Computed values

* CdHgTe2 [Pmn2_1, No. 31]: DFT (PBE) density 6.448 g/cm³, mean distance to the nearest neighbour 2.871 Å, lattice constant a 4.688 Å, lattice constant b 8.110 Å, lattice constant c 7.697 Å, mean distance from the Te site to its 4 nearest neighbours 2.875 Å